r2SCAN+rVV10 shifted to the HSE06 gap run on FrPb2F5 (I4/mmm, tetragonal) finished: photon energy at which the direct absorption coefficient reaches 1 μm⁻¹ = 4.73 eV, calculated onset energy in excess of the band gap E_g = 0.00 eV, photon energy at which the direct absorption coefficient reaches 10 μm⁻¹ = 5.13 eV, α at 589 nm (direct transitions only) = 0.00 per μm, η_max of an ideal 0.5 μm thick solar cell (direct transitions only) = 0.0 %
r2SCAN shifted to the HSE06 gap run on PbAcTaO6 (P-31c, trigonal) finished: photon energy at which the direct absorption coefficient reaches 1 μm⁻¹ = 3.69 eV, calculated onset energy in excess of the band gap E_g = 0.18 eV, photon energy at which the direct absorption coefficient reaches 10 μm⁻¹ = 4.25 eV, α at 589 nm (direct transitions only) = 0.00 per μm, η_max of an ideal 0.5 μm thick solar cell (direct transitions only) = 0.7 %
r2SCAN+rVV10 run on C12H16K2N12O16Zn (C2/m, monoclinic) finished: modulus of the zinc nuclear quadrupole coupling e²Qq/h = 6.26 MHz, highest nuclear quadrupole resonance frequency of zinc = 1.88 MHz
r²SCAN run on Mg4Rh2AlSi (P-6m2, hexagonal) finished: main component V_zz of the EFG tensor at Al = 3.97 ×10²¹ V/m², aluminum electric field gradient (EFG) asymmetry parameter = 0.00, modulus of the aluminum nuclear quadrupole coupling e²Qq/h = 14.1 MHz, highest nuclear quadrupole resonance frequency of aluminum = 4.23 MHz, main component V_zz of the EFG tensor at Si = 6.21 ×10²¹ V/m², silicon electric field gradient (EFG) asymmetry parameter = 0.00